{"formula": "ordered Ta0.2Nb0.8N", "sg": "Amm2", "xc": "PBEsol", "average DOS within approximately ±0.2 eV of the Fermi level [states/eV per atom]": 0.110}
{"formula": "WNiSrBaO6", "sg": "F-43m", "case": "[001] axis strained by +1.6%, remaining dimensions unchanged", "xc": "r²SCAN", "average nearest-neighbor distance ⟨dNN⟩ [Å]": 2.124, "minimum distance from Sr to its nearest neighbors [Å]": 2.826, "longest Sr–neighbour distance in the first coordination sphere [Å]": 2.848}
{"formula": "manganese copper aluminum carbide (Mn6CuAlC2)", "sg": "P4/mmm", "xc": "PBEsol", "heat of formation [eV atom⁻¹]": -0.1}
{"formula": "rubidium mercury fluoride (Rb2HgF4)", "sg": "I4/mmm", "case": "fixed Cs2HgF4 cell", "xc": "PBEsol", "calculated smallest valence-to-conduction band gap at the same k-point [eV]": 3.224}